montroydite (HgO), +3.38% shear strain between [100] and [001] / PET-OMAD-S+D3(BJ) (machine-learned potential) / ΔE vs. the undeformed cell: 0.670 meV per atom / shear component of the stress tensor: 0.423 GPa
rhombohedral C2WZr2 (#160) / PET-OMat-S (machine-learned potential) / volume: 14.0 Å3/atom
orthorhombic Cu4MgTi (#65) / DFT-HSE06 / theoretical E_g: 0.00 eV
Be2PN3 (Cmc21), +0.75% uniaxial strain along [001] / DFT-HSE06 / theoretical E_g: 6.30 eV
Li2LaAgI6 (P-3m1) / DFT-r2SCAN (remark: doubtful) / hole effective mass (harmonic mean over directions): 2.174 m0
monoclinic InN4Sc2Y (#10) / N12 / softest optical mode frequency at q = 0 (negative if unstable): 108.2 cm^-1
tetragonal As2CuGa3Se2 (#115) / SCAN0 / theoretical E_g^dir: 1.868 eV
LiRbKAs (F-43m) / WC / electronic density of states near the Fermi level (within about 0.2 eV): 0.809 states/eV per atom / mean magnitude of the group velocity on the Fermi surface: 0.792 10⁵ m/s
rhombohedral CoKSe2 (#160) / DFT-PBEsol / theoretical E_g^dir: 0.644 eV
tetragonal BiCuOSe (#129), -1.5% biaxial strain in the (001) plane / DFT-r2SCAN (remark: without LO-TO splitting) / top zone-centre optical mode: 440 cm^-1
tetragonal LaOPb (#129) / DFT-r2SCAN / volume: 24.3 Å3/atom
triclinic AlInMgSSe3 (#1) / DFT-HSE06 (remark: doubtful: it includes the strain energy of another functional's geometry) / enthalpy of mixing ΔH_mix from the I-4 end members MgInAlSe4 and MgInAlS4: 2.511 meV per atom
PtNi2Si (I4/mcm) / SCAN / electronic density of states near the Fermi level (within about 0.4 eV): 0.525 states/eV per atom
CaYB4 (P6/mmm) / DFT-PBEsol / ab-plane ρ × λ: 13.32 10⁻¹⁶ Ω m² / ρ_0λ along c: 75.44 10⁻¹⁶ Ω m² / Voigt-Reuss-Hill Poisson ratio ν_VRH: 0.157 / longitudinal wave velocity of the polycrystalline aggregate: 8.937 km/s / speed of sound (shear waves, polycrystal): 5.703 km/s / Debye temperature (elastic): 816.7 K
monoclinic Mg2Ni (#12) / DFT-HSE06 / theoretical E_g: 0.00 eV
tetragonal CN2Zr4 (#139) / rev-vdW-DF2 / theoretical E_g: 0.00 eV
triclinic Sc2Se5Sn (#2) / rVV10 (remark: without LO-TO splitting) / top zone-centre optical mode: 245 cm^-1
trigonal SSnTe7Zr3 (#156), -3.6% biaxial strain in the (0001) plane / rVV10 (remark: without LO-TO splitting) / top zone-centre optical mode: 273 cm^-1
Ta8SiC3 (P-3m1) / DFT-PBEsol / formation energy from the elements: -0.34 eV per atom
Nb3W2Mo (Amm2) / DFT-HSE06 / volume: 16.5 Å3/atom
Sr2LaTaO6 (R-3) / DFT-r2SCAN / volume: 15.2 Å3/atom
trigonal Al2As3B4Sb3 (#156) / DFT-PBEsol / stiffness matrix element C33: 218.1 GPa / stiffness matrix element C44: 50.79 GPa / Voigt-Reuss-Hill Poisson ratio ν_VRH: 0.224 / Vickers hardness (empirical model): 9.460 GPa / longitudinal wave velocity of the polycrystalline aggregate: 5.891 km/s / speed of sound (shear waves, polycrystal): 3.514 km/s
monoclinic CdFO2Sb (#11), -0.5% biaxial strain in the (100) plane / r²SCAN+D3(BJ) (remark: without LO-TO splitting) / top zone-centre optical mode: 678 cm^-1
orthorhombic O8Ta2TiV (#44) / DFT-PBEsol / incompressibility: 226 GPa
monoclinic AlBa2Zn2 (#12) / DFT-PBEsol / theoretical E_g: 0.00 eV
tetragonal AlAsO4 (#141) / SevenNet-0 (machine-learned potential) / formation energy from the elements: -1.79 eV per atom [experiment: AlAsO4 (P3121): formation enthalpy = -1431.1 kJ/mol (298.15 K)]
orthorhombic ordered BaSe0.25Te0.75 (#65) / DFT-PBEsol (remark: without LO-TO splitting) / top zone-centre optical mode: 122 cm^-1
rhombohedral SeTe2 (#160), +2.4% biaxial strain in the (0001) plane, other dimensions held / rev-vdW-DF2 / theoretical E_g^dir: 0.577 eV
orthorhombic Ce2CuO4 (#64) / DFT-PBEsol / total magnetic moment per atom: 0.21 μB per atom
tetragonal Ag2BGaSe4 (#82), on the lattice of Ag2InBSe4 / DFT-HSE06 / theoretical E_g^dir: 1.669 eV
tetragonal P3Y2Zr (#139) / DFT-HSE06 / volume: 20.9 Å3/atom
orthorhombic ClCs2F3Pd (#38) / mBEEF / volume: 27.4 Å3/atom